Calculated properties

Task: estimate the DD-RSH-CAM result for O replacing P in ZB InP (remark: not converged with the cell's size; this method missed its lab check).
Answer: (+/0) charge transition level above the VBM 0.97 eV, (+/0) charge transition level below the CBM 0.49 eV, (0/-) charge transition level above the VBM 1.30 eV and (0/-) charge transition level below the CBM 0.15 eV

Q: What does rev-vdW-DF2 give for OH at the S site of a free-standing CdI2-type (1T) PtS2 monolayer (remark: its spin or shape changed in this method; such values missed their lab check)?
A: The (+/0) charge transition level above the VBM is 0.90 eV, the (+/0) charge transition level below the CBM is 0.86 eV, the position of the +1/0 defect transition level relative to E_vac is -5.66 eV, the (0/-) charge transition level above the VBM is 1.64 eV, the (0/-) charge transition level below the CBM is 0.12 eV and the position of the 0/-1 defect transition level relative to E_vac is -4.92 eV.

Q: What does r2SCAN+rVV10+SOC give for isolated P adatom on an unsupported hBN monolayer (remark: such values missed their lab check)?
A: The (+/0) charge transition level above the VBM is 0.31 eV, the position of the +1/0 defect transition level relative to E_vac is -5.73 eV, the (0/-) charge transition level above the VBM is 3.52 eV and the position of the 0/-1 defect transition level relative to E_vac is -2.52 eV.

Task: estimate the G0W0@r2SCAN + r2SCAN+rVV10 relaxation energies result for interstitial H in 2H-MoS2 [P63/mmc] (remark: a charge may not be stable; not converged with the cell's size; not checked against measurements).
Answer: (+/0) charge transition level above the VBM 0.94 eV and (0/-) charge transition level above the VBM 1.06 eV

Task: estimate the rev-vdW-DF2 result for Ga on Sn's site in free-standing monolayer 1T-SnS2 (remark: the same atoms are lower as another defect; such values missed their lab check).
Answer: (2+/+) charge transition level above the VBM -1.07 eV, (2+/+) charge transition level below the CBM 2.55 eV and position of the +2/+1 defect transition level relative to E_vac -8.01 eV

Task: estimate the DD-RSH-CAM result for interstitial W in cubic Y2O3 [Ia-3] (remark: a lower state may be missing; spin-orbit coupling matters here, and is left out; less sure for a partly filled d or f shell; the host's gap may be too wide; this method missed its lab check).
Answer: (4+/3+) charge transition level above the VBM 3.04 eV, (4+/3+) charge transition level below the CBM 4.04 eV, (+/0) charge transition level above the VBM 5.49 eV and (+/0) charge transition level below the CBM 1.59 eV

Task: estimate the HSE06 result for Ag replacing Zn in zincite (ZnO) (overall spin moment 1 μB when the defect charge is 0, 0 μB when it is -1).
Answer: (0/-) charge transition level above the VBM 1.14 eV and (0/-) charge transition level below the CBM 1.41 eV
In the lab, ZnO (P63mc) shows a defect level above the valence band of 200 meV, or 0.2 eV (for Ag, acceptor, on Zn site) and a defect level below the conduction band of 0.23 eV (for Ag, acceptor, Zn site).

Task: estimate the HSE06 result for Na on W's site in free-standing monolayer 2H-WSe2 (remark: such values missed their lab check).
Answer: (-/2-) charge transition level above the VBM 1.96 eV, (-/2-) charge transition level below the CBM 0.12 eV and position of the -1/-2 defect transition level relative to E_vac -3.52 eV

Task: estimate the G0W0@r2SCAN + r2SCAN relaxation energies result for Si replacing F in α-AlF3 (remark: an unsure finite-size correction; the host's gap may be too narrow; not converged with the cell's size; not checked against measurements).
Answer: (3+/2+) charge transition level above the VBM 6.56 eV, (2+/+) charge transition level above the VBM 6.71 eV and (2-/3-) charge transition level above the VBM 12.30 eV

Q: What does r2SCAN give for Ge on Al's site next to a vacancy of Al in wurtzite AlN [P63mc] (in its lowest form at each charge) (remark: not checked against measurements)?
A: The (0/-) charge transition level above the VBM is 1.54 eV, the dε(0/-1)/dP, referenced to the VBM is 1 meV/GPa and the rate of change with pressure of EC − ET for the (0/-1) level is 41 meV/GPa.

Task: estimate the G0W0@r2SCAN + r2SCAN relaxation energies result for interstitial Co in Si2ON2 [Cmc21] (remark: a lower state may be missing; less sure for a partly filled d or f shell; a charge may not be stable; the host's gap may be too narrow; a doubtful quasiparticle; not converged with the cell's size; not checked against measurements).
Answer: (0/-) charge transition level above the VBM 5.18 eV

Q: What does G0W0@r2SCAN + r2SCAN relaxation energies give for interstitial Au in anatase (TiO2) (remark: a lower state may be missing; spin-orbit coupling matters here, and is left out; less sure for a partly filled d or f shell; the host's gap is unsure; not converged with the cell's size; not checked against measurements)?
A: The (3+/+) charge transition level above the VBM is 2.19 eV.

Q: What does HISS give for a defect pair of Li replacing Zn and a vacant In site in monoclinic InGaZnO4 [P2/m] (cation-ordered model, 6-fold O-coordinated In site, mean neighbour distance 2.19 Å, spin moment 2 μB at charge 0 and 1 μB at charge -1) (remark: the same atoms are lower as another defect; this method missed its lab check)?
A: The (0/-) charge transition level above the VBM is 1.62 eV and the (0/-) charge transition level below the CBM is 2.42 eV.

Task: estimate the HISS result for Os replacing Si in alpha-quartz SiO2 (μ_tot(q = 0) = 0 μB, μ_tot(q = -1) = 1 μB, q = -1 in a metastable atomic configuration) (remark: the spin is unsure; a lower electronic state was found; this method missed its lab check).
Answer: (0/-) charge transition level above the VBM 5.84 eV and (0/-) charge transition level below the CBM 3.14 eV

Task: estimate the r2SCAN result for Zr replacing La in A-La2O3 (lowest-energy structure taken separately for each charge) (remark: not checked against measurements).
Answer: (+/-) charge transition level above the VBM 4.03 eV, dε(+1/-1)/dP, referenced to the VBM 19 meV/GPa and rate of change with pressure of EC − ET for the (+1/-1) level -17 meV/GPa

Task: estimate the dielectric-dependent range-separated hybrid r2SCAN result for an adatom of Pt on free-standing monolayer arsenene (buckled honeycomb) (remark: the same atoms are lower as another defect; such values missed their lab check).
Answer: (0/-) charge transition level above the VBM 2.17 eV, (0/-) charge transition level below the CBM 0.91 eV and position of the 0/-1 defect transition level relative to E_vac -4.12 eV

Task: estimate the r2SCAN with HSE06 band edges result for interstitial As in hexagonal GeO2 (remark: a lower state may be missing; a charge may not be stable; an unsure finite-size correction; the carriers may be the host's own; the host's gap may be too narrow; the carriers probably lie mostly on the host's atoms).
Answer: (5+/3+) charge transition level above the VBM 0.10 eV and (5+/3+) charge transition level below the CBM 5.38 eV

Task: estimate the HISS result for a vacancy in cubic diamond (C) (overall spin moment 3 μB when the defect charge is -1, 2 μB when it is -2) (remark: this method missed its lab check).
Answer: (-/2-) charge transition level above the VBM 5.34 eV and (-/2-) charge transition level below the CBM 0.68 eV

Q: What does r2SCAN give for Ru replacing Al in α-Al2O3 [R-3c] (lowest-energy structure taken separately for each charge) (remark: not checked against measurements)?
A: The (+/0) charge transition level above the VBM is 2.16 eV, the dε(+1/0)/dP, referenced to the VBM is 1 meV/GPa and the rate of change with pressure of EC − ET for the (+1/0) level is 48 meV/GPa.

Q: What does DD-RSH-CAM give for Sn replacing Ca in fluorite CaF2 (remark: the host's gap may be too wide)?
A: The (3-/4-) charge transition level above the VBM is 11.86 eV and the (3-/4-) charge transition level below the CBM is 1.48 eV.

Q: What does r2SCAN+rVV10+SOC give for Al adatom on a freestanding InSe monolayer (remark: depends on the cell's size; the same atoms are lower as another defect; such values missed their lab check)?
A: The (0/-) charge transition level above the VBM is 2.04 eV, the (0/-) charge transition level below the CBM is 0.01 eV and the position of the 0/-1 defect transition level relative to E_vac is -4.20 eV.

Task: estimate the HSE06 result for Mo replacing Ga in monoclinic ordered Ga0.125Al0.875N [Cm] (ordered alloy) (remark: less sure for a partly filled d or f shell; a charge may not be stable; the host's gap may be too narrow).
Answer: (-/2-) charge transition level above the VBM 5.04 eV and (-/2-) charge transition level below the CBM 0.19 eV

Task: estimate the dielectric-dependent range-separated hybrid r2SCAN result for an adatom of Se on free-standing monolayer 1T-HfSe2 (remark: one charge is never the lowest in HSE06 (negative U); such values missed their lab check).
Answer: (+/0) charge transition level above the VBM -0.01 eV, (+/0) charge transition level below the CBM 2.07 eV, position of the +1/0 defect transition level relative to E_vac -6.51 eV, (0/-) charge transition level above the VBM 2.07 eV, (0/-) charge transition level below the CBM -0.01 eV and position of the 0/-1 defect transition level relative to E_vac -4.42 eV

Task: estimate the r2SCAN+rVV10 with HSE06 band edges result for interstitial C in zinc-blende AlSb (remark: a lower state may be missing; spin-orbit coupling matters here, and is left out).
Answer: (+/0) charge transition level above the VBM 0.30 eV and (+/0) charge transition level below the CBM 1.46 eV